compound & space group & method & direction-averaged ρλ [10⁻¹⁶ Ω m²] & resistivity–mean free path product in the basal plane [10⁻¹⁶ Ω m²] & ρ0λ along c [10⁻¹⁶ Ω m²] & Voigt-Reuss-Hill Poisson ratio ν_VRH & longitudinal sound velocity vl (polycrystalline) [km/s] & transverse wave speed cT in a polycrystalline solid [km/s] \\
\hline
Mg2ScAg & P4mm & DFT (PBEsol) & 13.76 & 13.97 & 13.35 & 0.290 & 4.735 & 2.573 \\
CaHfAu2 & P4/mmm, #123 & DFT (PBEsol) & 12.36 & 9.849 & 25.26 & 0.340 & 3.306 & 1.630 \\
ordered RuGa0.5Al0.5 & P4/mmm, #123 & DFT (PBEsol) & 5.921 & 5.880 & 6.004 & 0.287 & 6.321 & 3.454 \\
Ni2CuIn & P4/mmm, #123 & vdW-DF3-opt2 & 15.80 & 20.11 & 11.05 & 0.313 & 5.087 & 2.653 \\
Sc2NiAl & P4/mmm, #123 & DFT (PBEsol) & 15.65 & 12.70 & 29.21 & 0.295 & 6.036 & 3.257 \\
ZrTiNSe & R3m & DFT (PBEsol) & 11.73 & 11.81 & 11.58 & 0.244 & 6.787 & 3.949 \\
ScAu2Zn & P4/mmm, #123 & DFT (PBEsol) & 10.50 & 10.61 & 10.29 & 0.382 & 3.690 & 1.613 \\
MgSc2Zr & P4mm, #99 & DFT (PBEsol) & 17.14 & 13.22 & 42.15 & 0.271 & 5.266 & 2.952 \\
AuSiP2 & P-4m2 & DFT (PBEsol) & 20.42 & 17.45 & 30.93 & 0.345 & 4.934 & 2.402 \\
YAgSn & P-6m2, #187 & DFT (PBEsol) & 57.27 & 44.39 & 136.3 & 0.255 & 4.324 & 2.480 \\
TiAuZn & P63/mmc & DFT (PBEsol) & 13.90 & 20.08 & 8.612 & 0.350 & 4.365 & 2.095 \\
Y2ZrZn & P4mm, #99 & DFT (PBEsol) & 12.94 & 11.41 & 17.66 & 0.281 & 4.154 & 2.293 \\